Computed values

crystal & symmetry & system & expt. & theory & remark & result \\
\hline
HfNbInAl & P4mm & - & - & PET-OMat-S (machine-learned potential) & - & shear modulus (Hill average) 40.14 GPa; Young's modulus (Hill average) 108.3 GPa; elastic constant C11 237.4 GPa; elastic constant C12 47.60 GPa; elastic constant C13 84.66 GPa; elastic constant C33 172.8 GPa \\
RbAgPbF6 & P312 & - & - & GGA-PBEsol & - & elastic constant C33 18.72 GPa; elastic constant C44 9.44 GPa; Poisson's ratio (Hill average) 0.355; longitudinal speed of sound in a polycrystal 2.531 km/s; transverse speed of sound in a polycrystal 1.201 km/s; elastic Debye temperature 146.9 K \\
ordered CdGe0.5Si0.5As2 & I-4 & pressurized to 3 GPa & - & HSE06 hybrid DFT & - & volume 23.6 Å³/atom \\
AgCeO & P4/nmm & - & - & GGA-PBEsol & - & transverse speed of sound in a polycrystal 2.042 km/s; elastic Debye temperature 255.8 K \\
PbBiVO5 & P-1 & -0.5% uniaxial strain along [001] & - & DFT-LDA & - & theoretical smallest direct gap 2.792 eV \\
Ti2Ag & I4/mmm & - & - & r2SCAN meta-GGA & - & lowest optical phonon at the zone centre (negative if imaginary) 127.7 cm⁻¹ \\
PbZn6S6Se & R3m & lattice fixed to that of Zn6HgS6Se & - & PET-OMat-S (machine-learned potential) & without LO-TO splitting & top optical phonon 351 cm-1 \\
NbTi3N4 & Pmmm & - & - & GFN1-xTB (tight binding) & - & bulk modulus 243 GPa \\
4H-Ge & P63/mmc & +3.6% biaxial strain in the (11-20) plane & unstrained Ge (diamond, Fd-3m): highest zone-centre phonon = 300.7 cm⁻¹ (single crystal, 298 K, Raman scattering) & r2SCAN meta-GGA & without LO-TO splitting & top optical phonon 282 cm-1 \\
ordered Mg0.25Zn0.75Se & P-43m & - & - & WC & - & hole mass (harmonic mean over directions) 0.283 m_e; shear modulus (Hill average) 21.01 GPa; Young's modulus (Hill average) 55.51 GPa; elastic constant C11 68.58 GPa; elastic constant C12 43.22 GPa \\
Bi2Sc2STe5 & R3m & - & - & HSE06 hybrid DFT & - & theoretical band gap 1.08 eV \\
Pd3CdMgSi & R3m & - & - & optB88-vdW & doubtful: it includes the strain energy of another functional's geometry & energy of mixing from Mg2Pd3Si and Cd2Pd3Si in the R-3m structure -12.25 meV/atom \\